Computed values

Task: estimate the r2SCAN on r2SCAN+rVV10 geometries result for a C atom (in C2H6N; bonded to 3 H and N; one of 2 alike) of the adsorbed product of the step Zr(NMe2)4 → Zr(NMe2)3* + NMe2* on clean monoclinic HfO2(-111) surface (at a coverage of 0.76/nm²) (remark: the product may have lower forms).
Answer: Bader charge on C in the ground state 0.35 e, Bader charge on core-ionised C, counting the hole's positive charge -0.74 e, extra electrons in the adsorbate's Bader volumes with the core hole relative to the ground state (overestimate of charge transfer) 0.20 and highest minus lowest initial-state C 1s core-level shift (CLS) among like atoms 0.32 eV

Q: What does r2SCAN on r2SCAN+rVV10 geometries give for a C atom (bonded to H, C and 2 Co) of intact adsorbed dicobalt hexacarbonyl tert-butylacetylene on hydroxylated (-111) surface of monoclinic ZrO2 with 4.5 bridging OH groups per nm² (at a coverage of 0.75/nm²) (remark: at best metastable, as a reacted form is lower; less sure, as electrons probably drifted into a level that the hole pulls down)?
A: The Bader charge on core-ionised C, counting the hole's positive charge is -1.25 e and the extra electrons in the adsorbate's Bader volumes with the core hole relative to the ground state (overestimate of charge transfer) is 0.10.

Task: estimate the r2SCAN on r2SCAN+rVV10 geometries result for a C atom (in C2H5Zn; bonded to 3 H and C) of the adsorbed product of the step ZnEt2 → ZnEt* + Et* on bare (100) face of TiN (at a coverage of 0.86/nm²) (remark: the product may have lower forms).
Answer: Bader charge on C in the ground state 0.08 e, Bader charge on core-ionised C, counting the hole's positive charge -1.06 e and extra electrons in the adsorbate's Bader volumes with the core hole relative to the ground state (overestimate of charge transfer) 0.57

Task: estimate the r2SCAN on r2SCAN+rVV10 geometries result for a C atom (in C8H21N2Si; bonded to 3 H and C, and to Cu of the surface) of reacted SiH2(NHtBu)2 (split into C8H21N2Si (on Cu and O) and OH (with O from the slab, with no bond to the surface)) on bare (111) face of Cu2O (at a coverage of 0.81/nm²) (remark: another termination may be more stable; the surface is metastable, as it has a lower form; includes a rearrangement of the slab; other products may be lower).
Answer: Bader charge on C in the ground state -0.08 e, Bader charge on core-ionised C, counting the hole's positive charge -1.11 e and extra electrons in the adsorbate's Bader volumes with the core hole relative to the ground state (overestimate of charge transfer) 0.23

Task: estimate the DFT (r2SCAN) result for cleavage fracture on a (111) plane decorated with C_Si substitutional defects in cobalt disilicide (CoSi2) [Fm-3m, #225] (fluorite-type structure, 2.05 C per nm² (1 per 4 primitive surface cells), charge-neutral cell, cleaved between atomic planes 1.53 Å apart, Si-terminated on both sides, C on the relaxed surface after cleavage) (remark: r2SCAN probably overstates the clean faces' magnetism).
Answer: q_Bader(C) -0.98 e, nearest C–Co separation 1.795 Å and height h_C above the highest host surface atom -0.30 Å

Q: What does r2SCAN on r2SCAN+rVV10 geometries give for a surface C atom (bonded to 3 H, and to N of the adsorbate; 1.0 Å below the adsorbate-free surface's top heavy atom) beside reacted NH (turned into CH4N (with CH3 from the slab, on Si)) on low-cristobalite SiO2 (101) facet carrying trimethylsilyloxy groups at 2.4/nm² and OH at 2.4/nm² (at a coverage of 0.61/nm²) (remark: one of several forms of this termination; other products may be lower)?
A: The Bader charge on C in the ground state is 0.37 e and the Bader charge on core-ionised C, counting the hole's positive charge is -0.74 e.

Task: estimate the r2SCAN on r2SCAN+rVV10 geometries result for a C atom (bonded to H and 2 C, and to Pd of the surface) of intact adsorbed acetylacetone (enol) on Pd(111) (clean surface) (at a coverage of 0.95/nm²).
Answer: Bader charge on C in the ground state -0.09 e, Bader charge on core-ionised C, counting the hole's positive charge -1.17 e and extra electrons in the adsorbate's Bader volumes with the core hole relative to the ground state (overestimate of charge transfer) 0.78

Task: estimate the r2SCAN on r2SCAN+rVV10 geometries result for a C atom (bonded to H and 2 C, and to Si of the surface) of intact adsorbed RuCp2 on NiSi(010) (clean surface, Pnma indexing, b = shortest axis) (at a coverage of 0.89/nm²) (remark: the thin slab distorts; the surface is metastable, as it has a lower form; partly dissociated, with a bond stretched by over 18%).
Answer: Bader charge on C in the ground state -0.53 e, Bader charge on core-ionised C, counting the hole's positive charge -1.36 e and extra electrons in the adsorbate's Bader volumes with the core hole relative to the ground state (overestimate of charge transfer) 0.67

Q: What does r2SCAN on r2SCAN+rVV10 geometries give for a C atom (in CH2; bonded to 2 H, and to 2 Al of the surface) of the adsorbed product of the step Me* → CH2* + H* (earlier: Me is adsorbed alone) on Al(111) (clean surface) (at a coverage of 0.91/nm²) (remark: the product may have lower forms)?
A: The Bader charge on C in the ground state is -1.45 e, the Bader charge on core-ionised C, counting the hole's positive charge is -1.70 e and the extra electrons in the adsorbate's Bader volumes with the core hole relative to the ground state (overestimate of charge transfer) is 0.49.

Task: estimate the DFT (r2SCAN) result for an extra C atom in amorphous Ta50Si20N30 (in one cell, at the most stable site, with nearby atoms Ta 2.06, Ta 2.09, Ta 2.23, Ta 2.31, Ta 2.36, Ta 2.44 Å away) (remark: a most stable site has a host atom moved to another place, and a lower one may have been missed; a learned potential made the glass).
Answer: partial charge on carbon from Bader analysis -1.84 e, approximate partial volume of C 1.3 Å³ and max. displacement u_max of the host atoms (reached by N) 2.14 Å

Q: What does r2SCAN on r2SCAN+rVV10 geometries give for a C atom (bonded to O and 2 C, and to Pt of the surface; C-O 1.36 Å, C-C 1.49 to 1.53 Å, C-surface Pt 2.11 Å) of intact adsorbed hexafluoroacetylacetone (enol) on Pt(111) (clean surface) (at a coverage of 0.94/nm²)?
A: The Bader charge on C in the ground state is 0.64 e, the Bader charge on core-ionised C, counting the hole's positive charge is -0.38 e and the extra electrons in the adsorbate's Bader volumes with the core hole relative to the ground state (overestimate of charge transfer) is 0.91.

Q: What does r2SCAN on r2SCAN+rVV10 geometries give for a C atom (bonded to H and 2 C; one of 3 alike) of intact adsorbed pyridine on bare (010)-oriented β-Ga2O3 surface (at a coverage of 0.73/nm²) (remark: the surface is metastable, as it has a lower form)?
A: The Bader charge on C in the ground state is 0.04 e, the Bader charge on core-ionised C, counting the hole's positive charge is -1.26 e, the extra electrons in the adsorbate's Bader volumes with the core hole relative to the ground state (overestimate of charge transfer) is 0.21 and the highest minus lowest initial-state C 1s core-level shift (CLS) among like atoms is 0.30 eV.

Q: What does r2SCAN on r2SCAN+rVV10 geometries give for a C atom (in C5O5W; bonded to O and W; one of 2 alike) of reacted W(CO)6 (split into C5O5W (on Ta) and CO (on Ta)) on Ta(110) (clean surface) (at a coverage of 0.81/nm²) (remark: other products may be lower)?
A: The Bader charge on C in the ground state is 0.85 e, the Bader charge on core-ionised C, counting the hole's positive charge is 0.20 e, the extra electrons in the adsorbate's Bader volumes with the core hole relative to the ground state (overestimate of charge transfer) is 0.93 and the highest minus lowest initial-state C 1s core-level shift (CLS) among like atoms is 0.18 eV.

Q: What does DFT (r2SCAN) give for carbon diffusing interstitially in wolfram (W) [Pm-3n, #223] (at the highest-energy saddle point for 3D diffusion, C coordinated by 5 W)?
A: The q_Bader(C) is -1.45 e and the V_Bader(C) is 9.1 Å³.

Task: estimate the DFT (r2SCAN) result for As on Si's site next to Be on Si's site in 4H-SiC [P63mc] (4H polytype, charge -1, on the Si site with 4 C at 1.89 to 1.90 Å).
Answer: Bader effective charge of an individual C atom at a distance of 1.1 Å from the defect center -2.19 e, mean QTAIM charge q(C) of 2 atoms 2.4 Å from the centre of the defect -2.75 e, mean QTAIM charge q(C) of 2 atoms 2.5 Å from the centre of the defect -2.26 e, Bader effective charge of an individual Si atom at a distance of 2.6 Å from the defect center 2.73 e, Bader effective charge of an individual C atom at a distance of 3.2 Å from the defect center -2.75 e and Bader effective charge of an individual C atom at a distance of 3.3 Å from the defect center -2.28 e